Simulation summary

compound, space group, case, method, result
KAlTi2O6, C2/c, -, MACE-MPA-0 (machine-learned potential), shear modulus (Hill average) 30.24 GPa; Young's modulus (Hill average) 79.05 GPa; Poisson's ratio (Hill average) 0.307; longitudinal speed of sound in a polycrystal 6.236 km/s; transverse speed of sound in a polycrystal 3.291 km/s; elastic Debye temperature 440.9 K
CsK2OsO4, I-4m2, "(100) surface, 6.4 Å film", r2SCAN meta-GGA, ionization energy 2.76 eV
InAt3, C2/m, -, HSE06+D3, lattice constant a 7.505 Å; lattice constant b 13.01 Å; lattice constant c 7.615 Å; density 7.002 g/cm³; mean distance to the nearest neighbour 3.014 Å; β of the conventional cell 108.2 °
MgZr6Al, P4/mmm, "In substituting for Mg, 1 in 4", r2SCAN+rVV10, density of states within about 0.4 eV of the Fermi level 0.845 states/eV per atom